Calculated properties

Compound	Space group	Case	Functional	Remark	Energy relative to the I4mm ordering with 100% unlike pairs [meV/atom]
CoPtNi2Si4	I4mm, No. 107	I4mm configuration, 20% heteroatomic pairs	optB86b-vdW	doubtful: it includes the strain energy of another functional's geometry	2.799